Computed values

ωB97X-D3(BJ) run on reactant-complex minimum on the gas-phase potential energy surface for the oxidative addition IrH(PF3)3 + CH3OH → IrH2(CH3O)(PF3)3, in the singlet electronic state finished: r(O–H) of the scissile bond = 0.96 Å, Mayer bond order of the O–H bond broken in the reaction = 0.95, Ir–O distance (bond formed in the reaction) = 2.39 Å, Mayer bond index of the Ir-O bond that the reaction creates = 0.18, Ir–H distance (bond formed in the reaction) = 2.81 Å, Mayer bond index of the Ir-H bond that the reaction creates = 0.00